r2SCAN meta-GGA predicts that the (010) surface of CsCuThSe2S (Cmcm) has an ionization potential of 2.76 eV.
HSE06 hybrid DFT gives K2P3 (Fmmm, No. 69) a calculated smallest direct band-gap energy E_g,dir of 1.27 eV.